HoY3Fe4Ge8O28 (P1), interstitial Mg / r2SCAN+U (remark: with one Fe atom pushed out of its site) / insertion voltage V_ins (one Mg atom added) 1.17 V / partial atomic volume of a single added Mg atom 24.8 Å^3
rock-salt LaS (Fm-3m) / r2SCAN meta-GGA / incompressibility 85 GPa [observed: bulk modulus 83 GPa (fcc)]
Sr2MgCu2 (Immm) / r2SCAN+rVV10 / atomic volume 26.1 Å³/atom
HoFeO3 perovskite / HSE06 (on a learned potential's structures, which DFT didn't relax again where its forces were small, with any size correction from that potential's own relaxations, and in HSE06's lattice) / HSE06 diffusion barrier for interstitial copper along the most favourable path 0.628 eV
Bi3AsTe6 (No. 160) / HSE06+D3 / calculated minimum vertical gap between the valence and conduction bands 0.45 eV / bandgap calculated with spin–orbit coupling (SOC) 0.00 eV / calculated density 7.95 g/cm^3 / ΔE vs. competing phases 19 meV/atom
La4Sb3S (No. 13), (10-1) surface plane / r2SCAN meta-GGA / ΔE_ads(NH2) at the r²SCAN level -0.63 eV
La2AlSb4 (P-4m2) / r2SCAN+rVV10 / rigidity modulus 34 GPa / elastic modulus (E) 86 GPa
Nb3Mo (Fm-3m), (331) surface / r2SCAN meta-GGA / surface energy per unit area 2.61 J m⁻²